crystal, symmetry, method, result
Tm4Si2O7S3, #141, r2SCAN, density of states effective mass for electrons 1.3 m_0; CB effective density of states at 300 K 3.8e+19 cm^-3; splitting between the lowest and second-lowest conduction bands 0.22 eV; hole effective mass m_h* 1.5 m_0; hole density-of-states effective mass 1.2 m_0; effective density of states in the valence band at 300 K 3.5e+19 cm^-3
Mn3Mg2O8, #166, r2SCAN+U, density of states effective mass for electrons 2.3 m_0; CB effective density of states at 300 K 8.6e+19 cm^-3; splitting between the lowest CB and the next like-spin CB 0.26 eV; energy of the opposite-spin conduction band minimum above the CBM 0.32 eV; hole effective mass m_h* 2.9 m_0; hole density-of-states effective mass 4.6 m_0
PuScBaO6, #163, r2SCAN, density of states effective mass for electrons 16 m_0; CB effective density of states at 300 K 1.6e+21 cm^-3; splitting between the lowest CB and the next like-spin CB 0.00 eV; energy of the opposite-spin conduction band minimum above the CBM 0.16 eV; hole effective mass m_h* 3.3 m_0; hole density-of-states effective mass 2.1 m_0
RuAlCa2O6, #123, r2SCAN, density of states effective mass for electrons 7.7 m_0; CB effective density of states at 300 K 5.4e+20 cm^-3; splitting between the lowest CB and the next like-spin CB 0.00 eV; hole effective mass m_h* 1.3 m_0; hole density-of-states effective mass 6.9 m_0; effective density of states in the valence band at 300 K 4.6e+20 cm^-3
WSrBa2O6, #12, r2SCAN, density of states effective mass for electrons 1.1 m_0; CB effective density of states at 300 K 2.7e+19 cm^-3; splitting between the lowest and second-lowest conduction bands 0.82 eV; hole effective mass m_h* 3.4 m_0; hole density-of-states effective mass 3.9 m_0; effective density of states in the valence band at 300 K 1.9e+20 cm^-3
M-Nb2O5, -, r2SCAN, density of states effective mass for electrons 0.58 m_0; CB effective density of states at 300 K 1.1e+19 cm^-3; splitting between the lowest and second-lowest conduction bands 0.30 eV; hole effective mass m_h* 13 m_0; hole density-of-states effective mass 9.3 m_0; effective density of states in the valence band at 300 K 7.1e+20 cm^-3
CeLi2K2S4, #12, r2SCAN, density of states effective mass for electrons 29 m_0; CB effective density of states at 300 K 3.9e+21 cm^-3; splitting between the lowest and second-lowest conduction bands 0.00 eV; hole effective mass m_h* 2.7 m_0; hole density-of-states effective mass 3.5 m_0; effective density of states in the valence band at 300 K 1.7e+20 cm^-3
Mo3YBa4O12, #71, r2SCAN+U, density of states effective mass for electrons 7.3 m_0; CB effective density of states at 300 K 5e+20 cm^-3; splitting between the lowest CB and the next like-spin CB 0.07 eV; hole effective mass m_h* 3.5 m_0; hole density-of-states effective mass 3.4 m_0; effective density of states in the valence band at 300 K 1.6e+20 cm^-3